First-principles data

compound & system & theory & remark & excess specific resistance relative to the clean boundary [fΩ m²] & specific resistance (resistance × area) [fΩ m²] & electron reflection coefficient R (mean) [%] & G/A (Landauer) [×10¹⁵ S/m²] \\
\hline
F at a symmetric tilt GB (Σ11, GB plane (113), rotation axis [1-10]) in Mo (bcc) & interstitial occupancy, solute areal density of 1.01×10¹⁴ cm⁻² & LAK + Landauer transport & the same calculation in r2SCAN missed its lab check on pure metals' clean boundaries; may not be converged & 0.067 & 0.977 & 53.5 & 0.5470 \\